Crystal, Space group, Functional, Result, expt.
Cu3PS4, #121, HSE, elastic modulus (E) 88.2 GPa; shear modulus G 34 GPa; K 77 GPa, -
chalcopyrite CuInS2, -, HSE, elastic modulus (E) 72 GPa; shear modulus G 27 GPa; K 68 GPa, bulk modulus 71.1 GPa (chalcopyrite)
Na2ZrGe2O7, P-1, r²SCAN, elastic modulus (E) 98 GPa, -
Zn5TeSe4, #82, HSE, elastic modulus (E) 72.4 GPa; shear modulus G 28 GPa; K 59 GPa, -